DFT results

Compound; Space group; System; Functional; Surface energy [J/m2]
Sr-Hg compound SrHg₃; P6₃/mmc; (101̄1) surface plane, Hg-terminated, with Sr beneath; r²SCAN; 0.6
delta-Ni₅Ga₃(221) surface; -; NiGa-terminated, with Ni₃Ga beneath; r²SCAN; 1.6
CsCl-type ruthenium monoaluminide(111) surface; -; terminated by half a layer of Ru, with Al beneath; r²SCAN; 2.9
Ba₂SnTe₂Se₂(101̄) surface; P2₁/m; Ba-terminated, with Te beneath; r²SCAN+rVV10; 0.3
V₃(P₂S₆)₂(101) surface; C2; terminated by half a layer of S, with 2 P, half a layer of S and V₃S₈ beneath; r²SCAN+rVV10; 0.6
Ti3GeC; Cmcm; (130) surface, ending in Ge over 3 Ti; r²SCAN; 1.9
calcium rhodium germanide (CaRh₂Ge₂); I4/mmm; (101) surface plane, terminated by half a layer of Ca, with Rh beneath; r²SCAN; 1.6
chalcopyrite zinc silicon diphosphide(001) surface; -; terminated by half a layer of P, with ZnSi beneath; r²SCAN; 1.3
BiAsSe(110) surface; C2/m; Se-terminated, with BiAs beneath; r²SCAN+rVV10; 0.5
tantalum molybdenum nitride (TaMoN); P4/nmm; (101) surface plane, MoN-terminated, with Ta beneath; r²SCAN; 3.3
Sc₅SbS₄(001) surface; Immm; terminated by half a layer of ScSb, with S beneath; r²SCAN; 0.6
C₆H₈Cl₂CuN₂(100) surface; C2/m; H₂Cl-terminated, with 2 H beneath; r²SCAN+rVV10; 0.1
YCr2Al20; Fd-3m; (110) surface, ending in half a plane of CrAl over 2 Al; r²SCAN; 1.1
CaSn(AsO₄)₂(001) surface; C2/m; terminated by half a layer of Ca, with O beneath; r²SCAN; 0.7
CaCl2-type platinic oxide(110) surface; -; O-terminated, with O and 2 Pt beneath; r²SCAN; 1.5
cubic Laves phase EuPt₂(100) surface; -; terminated by half a layer of Pt, with Eu beneath; r²SCAN; 1.4